DFT results

When an O atom occupying a N lattice site (ON) in trigonal TiTaN [P3m1] (substituted fraction x = 1/9) is calculated with HSE, the substitution energy is -0.64 eV.
We ran GGA-PBEsol on a Co atom occupying a Cr lattice site (CoCr) in orthorhombic WMo3CrC5 [Amm2] (substituted fraction x = 1/5) and found that its substitution energy is 1.67 eV.
We ran r2SCAN+SOC on an As atom occupying a Cu lattice site (AsCu) in trigonal Cu2Al3 [P-3m1] (substituted fraction x = 1/12) (remark: doubtful) and found that its substitution energy is 1.49 eV.
When an As atom occupying a Te lattice site (AsTe) in tetragonal Bi2O2Te (bismuth oxytelluride) [I4/mmm] (substituted fraction x = 1/5) is calculated with r2SCAN+rVV10, the substitution energy is 1.68 eV.